extra Ta atom in OSG (SiCOH) in which one quarter of the bridges are CH2, charge +1, mean over cells by DD-PBE0 on r2SCAN geometries (remark: not checked against measurements; the glass is a bond-switching model; an electronic state is unsure; a saddle is unconfirmed; a lower path may be missing) -> migration barrier over 10 Å from the lowest-energy site 4.96 eV
Ti_i in amorphous HfSiO4, charge 0, mean over cells by r²SCAN (remark: not checked against measurements; a learned potential made the glass; charge or spin leaves the guest in some cells) -> migration barrier over 10 Å from the lowest-energy site 2.13 eV
an extra Zr atom in amorphous HfO2, charge +4, mean over cells by r²SCAN (remark: not checked against measurements; a learned potential made the glass; a saddle is unconfirmed; a lower path may be missing) -> migration barrier over 10 Å from the lowest-energy site 5.90 eV
an extra Co atom in phosphosilicate glass with one P to eight Si, charge 0, mean over cells by r²SCAN (remark: not checked against measurements; the glass is a bond-switching model; a lower path may be missing) -> migration barrier over 10 Å from the lowest-energy site 2.31 eV
Ir_i in amorphous Y2Si2O7, charge +1, mean over cells by PBEsol on r2SCAN geometries (remark: not checked against measurements; a learned potential made the glass; a lower path may be missing) -> migration barrier over 10 Å from the lowest-energy site 2.84 eV
Ni_i in amorphous La2Hf2O7, charge 0, mean over cells by r²SCAN (remark: not checked against measurements; a learned potential made the glass) -> migration barrier over 10 Å from the lowest-energy site 1.53 eV
extra Sc atom in OSG (SiCOH) with a methyl group on every Si, charge +1, mean over cells by PBEsol on r2SCAN geometries (remark: not checked against measurements; the glass is a bond-switching model; a lower path may be missing; a saddle is unconfirmed; charge or spin leaves the guest in some cells) -> migration barrier over 10 Å from the lowest-energy site 4.01 eV
La_i in amorphous HfO2, charge +3, mean over cells by DD-PBE0 on r2SCAN geometries (remark: not checked against measurements; a learned potential made the glass; a lower path may be missing) -> migration barrier over 10 Å from the lowest-energy site 5.97 eV
extra Al atom in low-density amorphous SiO2, charge 0, mean over cells by DD-PBE0 on r2SCAN geometries (remark: not checked against measurements; the glass is a bond-switching model; a saddle is unconfirmed) -> migration barrier over 10 Å from the lowest-energy site 2.28 eV
an extra Ni atom in amorphous AlN, charge 0, mean over cells by DD-PBE0 on r2SCAN geometries (remark: not checked against measurements; a learned potential made the glass; an electronic state is unsure; a lower path may be missing) -> migration barrier over 10 Å from the lowest-energy site 2.70 eV
an extra Sn atom in amorphous La2O3, charge +2, mean over cells by PBEsol on r2SCAN geometries (remark: not checked against measurements; a learned potential made the glass; a saddle is unconfirmed; a lower path may be missing; the glass settles at the lowest site, which raises the barrier) -> migration barrier over 10 Å from the lowest-energy site 4.58 eV
Ti_i in amorphous Al3O3N, charge +3, mean over cells by PBEsol on r2SCAN geometries (remark: not checked against measurements; a learned potential made the glass; a lower path may be missing; the glass settles at the lowest site, which raises the barrier) -> migration barrier over 10 Å from the lowest-energy site 3.20 eV
Ge_i in amorphous Zr2Al2O7, charge +2, mean over cells by r2SCAN+rVV10 on r2SCAN geometries (remark: not checked against measurements; a learned potential made the glass; a lower path may be missing) -> migration barrier over 10 Å from the lowest-energy site 3.08 eV
excess Mg atom in borophosphosilicate glass with B/Si = 3/14 and P/Si = 2/14, charge 0, mean over cells by DD-PBE0 on r2SCAN geometries (remark: not checked against measurements; the glass is a bond-switching model; a lower path may be missing) -> migration barrier over 10 Å from the lowest-energy site 2.88 eV
extra W atom in OSG (SiCOH) in which one quarter of the bridges are CH2, charge 0, mean over cells by r²SCAN (remark: not checked against measurements; the glass is a bond-switching model; an electronic state is unsure; a saddle is unconfirmed; a lower path may be missing) -> migration barrier over 10 Å from the lowest-energy site 3.79 eV
Mo_i in amorphous GeO2, charge 0, mean over cells by r2SCAN+rVV10 on r2SCAN geometries (remark: not checked against measurements; a learned potential made the glass; a saddle is unconfirmed; a lower path may be missing) -> migration barrier over 10 Å from the lowest-energy site 4.08 eV
Ir_i in amorphous TiSi2O6, charge +1, mean over cells by r²SCAN (remark: not checked against measurements; a learned potential made the glass; a lower path may be missing) -> migration barrier over 10 Å from the lowest-energy site 2.17 eV
an extra Ag atom in amorphous SiO2 of ordinary density, built by bond switching, charge 0, mean over cells by HSE06 on r2SCAN geometries (remark: not checked against measurements; the glass is a bond-switching model; a lower path may be missing) -> migration barrier over 10 Å from the lowest-energy site 0.97 eV
Ru_i in amorphous CaMgSi2O6, charge +2, mean over cells by HSE06 on r2SCAN geometries (remark: not checked against measurements; a learned potential made the glass; a lower path may be missing) -> migration barrier over 10 Å from the lowest-energy site 2.67 eV
an extra Co atom in amorphous AlN, charge 0, mean over cells by PBEsol on r2SCAN geometries (remark: not checked against measurements; a learned potential made the glass; a lower path may be missing) -> migration barrier over 10 Å from the lowest-energy site 2.61 eV
Ag dissolved interstitially in amorphous silicon nitride SiN:H with 20% H, charge 0, mean over cells by DD-PBE0 on r2SCAN geometries (remark: not checked against measurements; the glass is a bond-switching model; charge or spin leaves the guest in some cells; the glass settles at the lowest site, which raises the barrier) -> migration barrier over 10 Å from the lowest-energy site 1.79 eV
extra germanium atom in phosphosilicate glass with a 1:8 P-to-Si ratio, charge 0, mean over cells by r²SCAN (remark: not checked against measurements; the glass is a bond-switching model; a lower path may be missing) -> migration barrier over 10 Å from the lowest-energy site 2.46 eV